DFT results

According to DFT-PBEsol, Ti7NiSi8 (Pm) has a mean density of states in a window of roughly ±0.4 eV centred on E$_F$ of 0.576 states/eV per atom.

At the LDA+SOC level, WRu (Fd-3m, #227) shows a mean density of states in a window of roughly ±0.4 eV centred on E$_F$ of 0.803 states/eV per atom.

At the DFT-PBE level, TiSnS2Se2 (Cm) (-3.6% uniaxial strain along [100]) (remark: doubtful: the average over energy may be far from the value at the Fermi level itself, and can even change the other way) shows a mean density of states in a window of roughly ±0.4 eV centred on E$_F$ of 0.268 states/eV per atom.

At the DFT-PBE level, MgCuZn$_4$O$_6$ (P3m1, #156) (biaxially strained by -3% in the (0001) plane) (remark: doubtful) shows a mean density of states in a window of roughly ±0.4 eV centred on E$_F$ of 0.242 states/eV per atom and a spin polarization around the Fermi energy of -27.96 %.

At the DFT-r2SCAN level, TaW$_3$S$_2$Se$_6$ (Pm, #6) (+1.5% strain applied along the [001] axis) shows a mean density of states in a window of roughly ±0.4 eV centred on E$_F$ of 0.236 states/eV per atom.

At the DFT-PBEsol level, MnFePtNi9 (P4mm) shows a mean density of states in a window of roughly ±0.4 eV centred on E$_F$ of 1.130 states/eV per atom, a spin polarization around the Fermi energy of -43.58 % and a maximum local spin moment of 3.261 μB.

At the vdW-DF-cx level, W4HfSi7 (Amm2) (at 4 GPa) shows a mean density of states in a window of roughly ±0.4 eV centred on E$_F$ of 0.167 states/eV per atom.

At the DFT-PBEsol level, Li$_6$CoMnN$_4$ (I222, #23) (remark: doubtful) shows a mean density of states in a window of roughly ±0.4 eV centred on E$_F$ of 0.399 states/eV per atom.

At the DFT-PBEsol level, Li4NbZn3O8 (R-3m) (remark: doubtful) shows a mean density of states in a window of roughly ±0.4 eV centred on E$_F$ of 0.298 states/eV per atom.

At the DFT-PBEsol level, Hf$_2$SiN$_4$ (Fd-3m, #227) (at the lattice parameters of Ge$_2$SiN$_4$) shows a mean density of states in a window of roughly ±0.4 eV centred on E$_F$ of 0.188 states/eV per atom, a G$_H$ of 138.2 GPa, a VRH-averaged elastic modulus E of 381.2 GPa, a C$_{11}$ of 691.5 GPa, a C$_{12}$ of 440.6 GPa and a C$_{44}$ of 147.5 GPa.

At the DFT-PBEsol level, TiNb$_3$Ru$_6$Al$_2$ (P-3m1, #164) (remark: doubtful) shows a mean density of states in a window of roughly ±0.4 eV centred on E$_F$ of 0.305 states/eV per atom.

According to DFT-PBE, NbAl$_5$ (P6$_3$22, #182) (remark: doubtful) has a mean density of states in a window of roughly ±0.4 eV centred on E$_F$ of 0.495 states/eV per atom.